First-principles data

the reaction Rh(cod)(Cp)* → Rh(cyclo[CH2CH2CHCHCH2CHCHCH])(Cp)* + H* on Rh(211) precovered with 7.9 NH per nm², 1.78 nm² cell, cod: 1,5-cyclooctadiene / harmonic transition-state theory on optB88-vdW//rev-vdW-DF2 (remark: the same calculation in rev-vdW-DF2 missed its lab check on clean surfaces' barriers; may be too fast, as any rise to the separated fragments isn't counted) / log10 of the forward rate constant in s⁻¹ (200 °C): -0.1 / log10 of the forward rate constant in s⁻¹ (300 °C): 2.1 / log10 of the forward rate constant in s⁻¹ (400 °C): 3.7